r2SCAN+rVV10 run on polar orthorhombic (Pca21) ZrO2 with Ca on 3.12% of the cation sites and compensating vacancies on 1.56% of the O sites, (001) film at -2% biaxial strain, one quasi-random Zr31CaO63 cell (remark: not checked against measurements) finished: unit-cell edge length a = 5.167 angstrom, lattice parameter b = 4.963 angstrom, lattice constant c = 5.173 angstrom
r2SCAN+rVV10 run on polar Pca2₁ ZrO2 containing Ba on 3.12% of cation sites together with compensating O-site vacancies on 1.56% of O sites, (001) film, biaxial strain ε = -1%, one quasi-random cation arrangement in a Zr31BaO63 cell (remark: not checked against measurements) finished: unit-cell edge length a = 5.238 angstrom, lattice parameter b = 5.012 angstrom, lattice constant c = 5.143 angstrom